MACE-MPA-0 (machine-learned potential) predicts that CuGaAsCl [I212121] (remark: doubtful: it relaxed to a cell whose proportions differ from the given one's by over 8%) has a ΔEf of -0.30 eV per atom. PBEsol predicts that L21 Ni2CuSn has a ΔEf of -0.18 eV per atom. PET-OMat-S (machine-learned potential) gives FeCo2Ni [C2/m] a ΔEf of 0.00 eV per atom. PBEsol predicts that MgZn5O6 [Cm] has a ΔEf of -1.69 eV per atom. LDA predicts that Zr4Co7Ge6 [Im-3m] (remark: doubtful: it includes the strain energy of another functional's geometry) has a ΔEf of -0.73 eV per atom. LDA predicts that SrSnO2 [Cmc21] (remark: doubtful: it includes the strain energy of another functional's geometry) has a ΔEf of -2.27 eV per atom. PBE predicts that ScAgC2 [P4/nmm] has a ΔEf of 0.15 eV per atom. PBE predicts that CaSnTi2O6 [Pmm2] (remark: doubtful: it includes the strain energy of another functional's geometry) has a ΔEf of -2.70 eV per atom. In experiments on SnO2 (P42/mnm), the formation enthalpy is -577.6 kJ/mol (tetragonal, 298.15 K). PBE gives rutile SnO2 [P42/mnm] (input structure in space group 58, Pnnm) a ΔEf of -1.61 eV per atom. MACE-MPA-0 (machine-learned potential) predicts that Co3Ni [P2/m] has a ΔEf of 0.00 eV per atom. When CsBr (Pm-3m) is measured, the formation enthalpy is -395 kJ/mol (298 K). r²SCAN+D3(BJ) predicts that CsBr [F-43m] has a ΔEf of -2.02 eV per atom. SCAN gives Ta2NbSi6 [C222] (remark: doubtful: it includes the strain energy of another functional's geometry) a ΔEf of -0.45 eV per atom. r2SCAN gives ordered NiGe0.125Si0.875 [Pm] a ΔEf of -0.44 eV per atom. LDA gives TaWC2 [R-3m] a ΔEf of -0.27 eV per atom. MS2 gives LaTaO4 [P21/c] (remark: doubtful: it includes the strain energy of another functional's geometry) a ΔEf of -3.28 eV per atom. r2SCAN predicts that PtCuSn2 [P-3m1] (remark: doubtful: it includes the strain energy of another functional's geometry) has a ΔEf of -0.33 eV per atom. r²SCAN+rVV10 predicts that SnSi2C3 [P3m1] has a ΔEf of 0.55 eV per atom. MACE-MPA-0+D3(BJ) (machine-learned potential) gives Cs2HgS2O6 [R-3m] a ΔEf of -1.59 eV per atom. rev-vdW-DF2 predicts that NbWTe4 [P-6m2] has a ΔEf of -0.24 eV per atom. r2SCAN gives IrPt2NiAl4 [Pmm2] (remark: doubtful: it includes the strain energy of another functional's geometry) a ΔEf of -0.92 eV per atom. LDA predicts that Ti3V2C2N3 [R3m] has a ΔEf of -1.47 eV per atom. As measured, CdS (α, wurtzite, P63mc) has a formation enthalpy of -34.5 kcal/mol (298 K). r2SCAN gives rocksalt CdS [Fm-3m] a ΔEf of -0.71 eV per atom. rev-vdW-DF2 gives AlBN2 [Pmmn] a ΔEf of -0.99 eV per atom. LDA gives InSn4 [Ccce] a ΔEf of 0.06 eV per atom. PBE gives MgZn4SnO6 [P3m1] a ΔEf of -1.51 eV per atom. MACE-MPA-0 (machine-learned potential) gives GaB3N2Sb2 [Pmm2] (remark: doubtful: it includes the strain energy of another functional's geometry) a ΔEf of 0.43 eV per atom. PBEsol gives TlNaNiF4 [I4mm] a ΔEf of -1.90 eV per atom. r²SCAN+D3(BJ) gives Mg2ZnCl6 [C2/m] (remark: doubtful: it includes the strain energy of another functional's geometry) a ΔEf of -1.92 eV per atom. MACE-MPA-0 (machine-learned potential) predicts that TaVMoC3 [P3m1] has a ΔEf of -0.31 eV per atom. MACE-MPA-0 (machine-learned potential) predicts that YAl2InN4 [I-4m2] has a ΔEf of -0.80 eV per atom. r2SCAN predicts that InGaAlP3 [Cm] has a ΔEf of -0.54 eV per atom. PBE+D3(BJ) predicts that TaMoS2Se2 [P3m1] has a ΔEf of -0.90 eV per atom.